First-principles data

1. C4Cr4Th (space group I4/m): DFT (r2SCAN) maximum on-site magnetic moment 1.39 Bohr magnetons, J_s 0.00 T, magnitude of the spin polarisation of the Fermi-level density of states 0.00 %, energetic preference for ferromagnetism over the lowest-lying alternative ordering -22 meV per magnetic atom
2. La2CoO4 (space group I4/mmm): DFT (r2SCAN) maximum on-site magnetic moment 2.38 Bohr magnetons, J_s 0.00 T; vs expt.: La2CoO4 (phase not stated): ordered moment = 2.9 μB (single crystal, for Co, same in both magnetic phases, not corrected for zero-point reduction, neutron diffraction)
3. MoSiTb (space group Pmmn): DFT (r2SCAN) (remark: 4f moments left out; the magnetic order is undecided) maximum on-site magnetic moment 0.12 Bohr magnetons, J_s 0.00 T, magnitude of the spin polarisation of the Fermi-level density of states 0.00 %, energetic preference for ferromagnetism over the lowest-lying alternative ordering -2.9 meV per magnetic atom
4. Mn3Al2Ge3O12 (space group Ia-3d): r2SCAN+U (remark: the magnetic order is undecided) maximum on-site magnetic moment 4.38 Bohr magnetons, J_s 0.00 T, energetic preference for ferromagnetism over the lowest-lying alternative ordering -3 meV per magnetic atom
5. V11O17 (space group R-3m): DFT (r2SCAN) (remark: the magnetic order is undecided) maximum on-site magnetic moment 1.83 Bohr magnetons, J_s 0.51 T, magnitude of the spin polarisation of the Fermi-level density of states 31 %, energetic preference for ferromagnetism over the lowest-lying alternative ordering -4 meV per magnetic atom
6. Cu2Ni2O16VW3 (space group P2): DFT (r2SCAN) (remark: the magnetic order is undecided) maximum on-site magnetic moment 1.58 Bohr magnetons, J_s 0.00 T, magnitude of the spin polarisation of the Fermi-level density of states 0.00 %, energetic preference for ferromagnetism over the lowest-lying alternative ordering -22 meV per magnetic atom
7. D019 Co3Pt (space group P63/mmc): DFT (r2SCAN) maximum on-site magnetic moment 2.05 Bohr magnetons, J_s 1.47 T, magnitude of the spin polarisation of the Fermi-level density of states 43 %, energetic preference for ferromagnetism over the lowest-lying alternative ordering 98 meV per magnetic atom; vs expt.: saturation magnetisation = 1.382 T (hexagonal)
8. Co4Ge2Si7Th7 (space group Cmmm): DFT (r2SCAN) (remark: the magnetic order is undecided) maximum on-site magnetic moment 1.08 Bohr magnetons, J_s 0.10 T, magnitude of the spin polarisation of the Fermi-level density of states 14 %, energetic preference for ferromagnetism over the lowest-lying alternative ordering 0.0 meV per magnetic atom